| compound | symmetry | method | G-modulus [GPa] | Young's modulus [GPa] |
|---|---|---|---|---|
| Bi2MnTiO6 | Pc | r²SCAN+U | 29 | 75 |
| cubic CsRu(CN)3 | I-43m, #217 | r²SCAN+rVV10 | 29 | 78 |
| hexagonal ScMo2B4P | P-6m2, #187 | r2SCAN | 187 | 447 |
| orthorhombic Ta3O7F | Cmmm, #65 | r2SCAN | 128 | 330 |
| tetragonal Mo10Re3Al | P4/mmm, #123 | r2SCAN | 130 | 337 |
| hexagonal KNbSe2 | P63/mmc, #194 | r²SCAN+rVV10 | 41 | 102 |
| trigonal Hf2Nb | P-3m1, #164 | r2SCAN | 35 | 96 |
| orthorhombic La2Pd4Al5 | Fmmm, #69 | r2SCAN | 49 | 126 |
| hexagonal NaTiO2 | P63/mmc, #194 | r2SCAN | 78 | 196 |
| trigonal InZrSe2S | P-3m1, #164 | r²SCAN+D3 | 21 | 52 |
| triclinic Be6Al6C3Se5S4 | P1, #1 | r2SCAN | 63 | 156 |
| tetragonal Mg4Te3Se | P-4m2, #115 | r²SCAN+rVV10 | 14 | 37 |
| trigonal InWO4 | P-3m1, #164 | r2SCAN | 17 | 45 |
| Ni3CuGe2 | P6/mmm | PBEsol | 67 | 176 |
| hexagonal Ca2MgSiF2 | P63/mmc, #194 | r2SCAN | 28 | 71 |
| monoclinic AgHgCdInS4 | Pc, #7 | r²SCAN+rVV10 | 14 | 39 |